DFT results

Q: What does r2SCAN give for Ba13Bi11O36 (P-1)?
A: The Ba-5d N(EF) per eV per Ba atom is 0.007, the Bi-6s N(EF) per eV per Bi atom is 0.16, the Bi-6p N(EF) per eV per Bi atom is 0.017 and the O-2p N(EF) per eV per O atom is 0.15.

Task: estimate the r2SCAN result for V4Mo2Al3C3 (C2/c).
Answer: V-3d N(EF) per eV per V atom 0.88, Mo-4d N(EF) per eV per Mo atom 0.72, Al-3p N(EF) per eV per Al atom 0.089 and C-2p N(EF) per eV per C atom 0.048

Q: What does r2SCAN give for Ba₃InTi₂O₉ (P3̄m1)?
A: The Ba-5d N(EF) per eV per Ba atom is 0.034, the In-5s N(EF) per eV per In atom is 0.00, the In-5p N(EF) per eV per In atom is 0.014, the Ti-3d N(EF) per eV per Ti atom is 0.014 and the O-2p N(EF) per eV per O atom is 0.57.

Q: What does r2SCAN give for La₃Pt₂B₂N₃ (I4/mmm)?
A: The La-5d N(EF) per eV per La atom is 0.33, the La-4f N(EF) per eV per La atom is 0.051, the Pt-5d N(EF) per eV per Pt atom is 0.15, the B-2p N(EF) per eV per B atom is 0.16 and the N-2p N(EF) per eV per N atom is 0.069.

Q: What does r2SCAN give for SrMgRhSn2 (P4/nmm)?
A: The Sr-4d N(EF) per eV per Sr atom is 0.37, the Rh-4d N(EF) per eV per Rh atom is 0.56, the Sn-5s N(EF) per eV per Sn atom is 0.042 and the Sn-5p N(EF) per eV per Sn atom is 0.46.

Q: What does r2SCAN give for Au₃Sn₂ (Fdd2)?
A: The Au-5d N(EF) per eV per Au atom is 0.065, the Sn-5s N(EF) per eV per Sn atom is 0.065 and the Sn-5p N(EF) per eV per Sn atom is 0.32.

Q: What does r2SCAN give for Ca₂Cu₄ZnGe₃ (P4̄m2)?
A: The Ca-3d N(EF) per eV per Ca atom is 0.44, the Cu-3d N(EF) per eV per Cu atom is 0.13, the Zn-3d N(EF) per eV per Zn atom is 0.009, the Ge-4s N(EF) per eV per Ge atom is 0.032 and the Ge-4p N(EF) per eV per Ge atom is 0.51.

Q: What does r2SCAN give for Y₃Pt₁₂Zn (P4/mmm)?
A: The Y-4d N(EF) per eV per Y atom is 0.26, the Pt-5d N(EF) per eV per Pt atom is 0.81 and the Zn-3d N(EF) per eV per Zn atom is 0.010.

Q: What does r2SCAN give for Heusler YPd₂Pb (Fm3̄m)?
A: The Y-4d N(EF) per eV per Y atom is 0.54, the Pd-4d N(EF) per eV per Pd atom is 0.27, the Pb-6s N(EF) per eV per Pb atom is 0.041 and the Pb-6p N(EF) per eV per Pb atom is 0.57.

Task: estimate the r²SCAN+rVV10 result for Ca₂AgAuBi₂ (Pm).
Answer: Ca-3d N(EF) per eV per Ca atom 0.022, Ag-4d N(EF) per eV per Ag atom 0.004, Au-5d N(EF) per eV per Au atom 0.006, Bi-6s N(EF) per eV per Bi atom 0.004 and Bi-6p N(EF) per eV per Bi atom 0.044

Q: What does r2SCAN give for MgCoSi₃ (Cmmm)?
A: The Co-3d N(EF) per eV per Co atom is 0.77 and the Si-3p N(EF) per eV per Si atom is 0.28.

Task: estimate the r²SCAN+U+rVV10 result for K2LiMnCl6 (P-3m1).
Answer: Mn-3d N(EF) per eV per Mn atom 0.75 and Cl-3p N(EF) per eV per Cl atom 0.27

Task: estimate the r2SCAN result for Ti₇As₄ (C2/m).
Answer: Ti-3d N(EF) per eV per Ti atom 0.92, As-4s N(EF) per eV per As atom 0.006 and As-4p N(EF) per eV per As atom 0.059

Q: What does r2SCAN give for Y₂RhCu (Fm3̄m)?
A: The Y-4d N(EF) per eV per Y atom is 0.68, the Rh-4d N(EF) per eV per Rh atom is 0.31 and the Cu-3d N(EF) per eV per Cu atom is 0.12.

Task: estimate the r2SCAN result for Y3Rh3Ga8 (Immm).
Answer: Y-4d N(EF) per eV per Y atom 0.59, Rh-4d N(EF) per eV per Rh atom 0.69, Ga-4s N(EF) per eV per Ga atom 0.031 and Ga-4p N(EF) per eV per Ga atom 0.33

Q: What does r2SCAN give for LaIrP2 (R-3m)?
A: The La-5d N(EF) per eV per La atom is 0.013, the La-4f N(EF) per eV per La atom is 0.001, the Ir-5d N(EF) per eV per Ir atom is 0.001 and the P-3p N(EF) per eV per P atom is 0.004.

Task: estimate the r²SCAN+rVV10 result for Zr₂CBi₂ (R3̄m).
Answer: Zr-4d N(EF) per eV per Zr atom 0.45, C-2p N(EF) per eV per C atom 0.056, Bi-6s N(EF) per eV per Bi atom 0.018 and Bi-6p N(EF) per eV per Bi atom 0.28

Task: estimate the r2SCAN result for CaPd₄Ga₂Al (R3̄m).
Answer: Ca-3d N(EF) per eV per Ca atom 0.39, Pd-4d N(EF) per eV per Pd atom 0.23, Ga-4s N(EF) per eV per Ga atom 0.084, Ga-4p N(EF) per eV per Ga atom 0.44 and Al-3p N(EF) per eV per Al atom 0.25

Q: What does r2SCAN give for SrAu (Pnma)?
A: The Sr-4d N(EF) per eV per Sr atom is 0.53 and the Au-5d N(EF) per eV per Au atom is 0.033.

Task: estimate the r2SCAN result for ScCoNi₂C (P4/mmm).
Answer: Sc-3d N(EF) per eV per Sc atom 0.23, Co-3d N(EF) per eV per Co atom 0.41, Ni-3d N(EF) per eV per Ni atom 0.38 and C-2p N(EF) per eV per C atom 0.27

Task: estimate the r2SCAN result for V4NiRu5 (P4/mmm).
Answer: V-3d N(EF) per eV per V atom 0.92, Ni-3d N(EF) per eV per Ni atom 1.12 and Ru-4d N(EF) per eV per Ru atom 0.49

Q: What does r2SCAN give for Mg₅In₆Bi (Immm)?
A: The In-5s N(EF) per eV per In atom is 0.12, the In-5p N(EF) per eV per In atom is 0.42, the Bi-6s N(EF) per eV per Bi atom is 0.043 and the Bi-6p N(EF) per eV per Bi atom is 0.62.

Q: What does r2SCAN give for Hf₃Mn₄P₄ (Immm)?
A: The Hf-5d N(EF) per eV per Hf atom is 0.67, the Mn-3d N(EF) per eV per Mn atom is 0.79 and the P-3p N(EF) per eV per P atom is 0.11.

Task: estimate the r²SCAN+rVV10 result for K₄TlPu₃Se₈ (R3̄m).
Answer: Tl-6s N(EF) per eV per Tl atom 1.04, Tl-6p N(EF) per eV per Tl atom 0.022, Pu-6d N(EF) per eV per Pu atom 0.19, Pu-5f N(EF) per eV per Pu atom 3.97 and Se-4p N(EF) per eV per Se atom 0.24